First-principles data

Compound	Space group	Case	Functional	Remark	Result	observed
body-centered cubic elemental tantalum	-	-	LDA	-	density of electronic states g(E) within roughly 0.4 eV on either side of the Fermi level 1.334 states/eV per atom	-
L10 VIr	P4/mmm	Pb substituting for Ir, 1 in 16	r²SCAN+SOC	-	density of electronic states g(E) within roughly 0.4 eV on either side of the Fermi level 0.892 states/eV per atom	-
W5Cr3N8	P3m1	Ti substituting for Cr (site 1 of 3), 16.7% Ti	r²SCAN+rVV10	-	density of electronic states g(E) within roughly 0.4 eV on either side of the Fermi level 0.397 states/eV per atom; spin polarization P close to the Fermi level 14.64 %; cell spin magnetic moment 10.2 μ_B; largest atomic spin magnetic moment 1.815 μ_B	-
CoKCl<sub>3</sub>(10-10) surface	P6<sub>3</sub>/mmc	11.8-Å-thick slab	GGA-PBEsol	-	density of electronic states g(E) within roughly 0.2 eV on either side of the Fermi level 0.848 states/eV per atom; spin polarization P close to the Fermi level -94.44 %; largest atomic spin magnetic moment 2.451 μ_B	-
Al<sub>8</sub>V<sub>4</sub>Sc	I4/mmm	neutral Sc antisite on the vanadium site, 26-atom supercell, referenced to the pure elements	r²SCAN+rVV10	doubtful: the cells may be in different spin or electronic states, so their differences needn't come from the stated change	E<sub>form</sub> 0.50 eV	-
Cd6MgZnS6Se2	Fmm2	-	PET-OMAD-S (machine-learned potential)	-	Hill shear modulus 17.48 GPa; E<sub>Hill</sub> 47.70 GPa; max. Γ phonon freq. (computed cell) 324.7 cm⁻¹; alloy formation enthalpy from the Pmm2 parent compounds Cd<sub>3</sub>ZnS<sub>3</sub>Se and Cd<sub>3</sub>MgS<sub>3</sub>Se -0.764 meV/atom; Poisson's ratio from the Hill-averaged bulk and shear moduli 0.364; v<sub>L</sub> (polycrystal) 4.164 km s⁻¹	-
CaC<sub>12</sub>	P6/mmm	-	SCAN+rVV10	-	computed electronic band gap 0.00 eV	CaC12 (simple cubic): band gap = 0 eV (a metal, no gap)
Ga<sub>13</sub>Mg<sub>3</sub>	Amm2	-	MS-B86bl	doubtful	density of electronic states g(E) within roughly 0.4 eV on either side of the Fermi level 0.400 states/eV per atom	-
In<sub>6</sub>P<sub>2</sub>As<sub>3</sub>Sb	P-4m2	neutral Sb antisite on the As site (site 2 of 2), calculated in a cell of 24 atoms	r²SCAN+rVV10	-	computed max. energy gap near E<sub>F</sub> 0.257 eV; computed E<sub>gap</sub> (HOMO-LUMO) 0.257 eV	-
GaY<sub>2</sub>Si<sub>2</sub>	P4/mbm	neutral H interstitial, 30-atom supercell, referenced to the pure elements	r²SCAN	-	E<sub>form</sub> 0.28 eV	-
CsCo2S2	I4/mmm	(100) surface, 3.7 Å film	r²SCAN	-	net magnetic moment μ 0.56 μB/atom	-
Os2SiGe	P21	-	GGA-PBEsol	-	mean atomic volume 14.0 Å3/atom	-
Sc<sub>4</sub>CSe<sub>3</sub>	Cmmm	neutral interstitial Se, 32-atom supercell, referenced to the pure elements	SOGGA	doubtful: it includes the strain energy of another functional's geometry	E<sub>form</sub> 1.26 eV	-
LaRh2SbAs	P4/nmm	(100) surface, 4.4 Å film	r²SCAN	-	surface energy γ 0.96 J/m2	-
Nb<sub>2</sub>GaC (niobium gallium carbide)	R-3m	(11-20) face, 7.8-Å-thick slab	r²SCAN+D3(BJ)-ATM	-	density of electronic states g(E) within roughly 0.2 eV on either side of the Fermi level 0.620 states/eV per atom	-
V<sub>3</sub>Ta<sub>3</sub>N<sub>10</sub>	Amm2	-	r²SCAN	-	mean atomic volume 11.8 Å3/atom	-
LaPt4Zn6	P-6m2	neutral Pt vacancy (10-fold site), 33-atom cell	optB88-vdW	-	density of electronic states g(E) within roughly 0.4 eV on either side of the Fermi level 0.373 states/eV per atom	-
ordered MoS<sub>0.5</sub>SeTe<sub>0.5</sub>	C2/m	two-dimensional crystal, layer count 1	rVV10	-	cleavage energy 0.45 J/m2	-
PoS<sub>2</sub>	Fm-3m	-	GGA-PBEsol	-	computed electronic band gap 0.00 eV	-
Cu<sub>3</sub>Mg<sub>2</sub>Ge	P6<sub>3</sub>/mmc	Ni-for-Cu substitution, site fraction 1/18	WC	-	density of electronic states g(E) within roughly 0.4 eV on either side of the Fermi level 0.225 states/eV per atom	-
RhAl3	P63/mmc	-	HISS	-	density of electronic states g(E) within roughly 0.2 eV on either side of the Fermi level 0.138 states/eV per atom	-
Pt<sub>6</sub>CuTa	P4/mmm	-	GGA-PBEsol	-	mean atomic volume 14.8 Å3/atom	-
La<sub>6</sub>GeTe<sub>3</sub>S<sub>2</sub>(010) surface	C2/m	12.9-Å-thick slab	HSE	-	computed electronic band gap 0.00 eV	-
Pb4SnSe4Te	Cm	(010) surface, 8.7 Å film	HSE	-	surface energy γ 0.22 J/m2	-
AlHf<sub>4</sub>C<sub>2</sub>Se	P-6m2	-	OFR2	-	density of electronic states g(E) within roughly 0.4 eV on either side of the Fermi level 0.246 states/eV per atom	-
Sn<sub>2</sub>AgAu	P2<sub>1</sub>/m	-	r²SCAN	doubtful: it relaxed to a cell whose proportions differ from the given one's by over 8%	mean atomic volume 22.2 Å3/atom	-
RhV<sub>7</sub>	Im-3m	Ru-for-Rh substitution, site fraction 1/4	HSE	-	substitutional energy 0.08 eV	-
hexagonal germanium(IV) oxide	-	Na-for-Ge substitution, site fraction 1/9	GGA-PBEsol	-	cell spin magnetic moment 1 μ_B; largest atomic spin magnetic moment 0.631 μ_B	-
VBaS<sub>2</sub>O<sub>8</sub>	R-3	Cr-for-vanadium substitution, site fraction 1/4	GGA-PBEsol	-	computed max. energy gap near E<sub>F</sub> 1.248 eV; computed E<sub>gap</sub> (HOMO-LUMO) 0.349 eV	-
Ti5MoCu2	I4/mmm	-	HSE	-	density of electronic states g(E) within roughly 0.4 eV on either side of the Fermi level 0.965 states/eV per atom	-
In<sub>6</sub>MgCa<sub>2</sub>	-	(10-10)-oriented film, about 11 Å thick, orientation given in the ordered crystal's axes, with aluminum in place of the outermost indium	GGA-PBEsol	-	density of electronic states g(E) within roughly 0.2 eV on either side of the Fermi level 0.401 states/eV per atom	-
TlScGeCl<sub>6</sub>	-	(11-20)-oriented film, about 10 Å thick, orientation given in the ordered crystal's axes, with iodine in place of the outermost chlorine	HSE	-	conduction band minimum below the vacuum level 3.11 eV	-